Crystal; Space group; Method; Result
Mn3In2O8; P-1, no. 2; r2SCAN+U; "zz component of the In electric-field-gradient tensor in its principal axis system -7.17 ×10²¹ V/m²; electric field gradient asymmetry η at the indium nucleus 0.35; magnitude of the In quadrupole coupling constant 134 MHz; max. NQR freq. (In) 22.1 MHz"
Zr2MnIr3Si4; P-4m2, no. 115; r2SCAN meta-GGA; "zz component of the Mn electric-field-gradient tensor in its principal axis system -0.23 ×10²¹ V/m²; electric field gradient asymmetry η at the manganese nucleus 0.14"
LaScAu; P4/nmm; r2SCAN meta-GGA; "zz component of the La electric-field-gradient tensor in its principal axis system 0.26 ×10²¹ V/m²; magnitude of the La quadrupole coupling constant 1.29 MHz; max. NQR freq. (La) 0.277 MHz"
YPdPt; Cmcm; r2SCAN meta-GGA; "zz component of the Pt electric-field-gradient tensor in its principal axis system 25.0 ×10²¹ V/m²; electric field gradient asymmetry η at the platinum nucleus 0.78"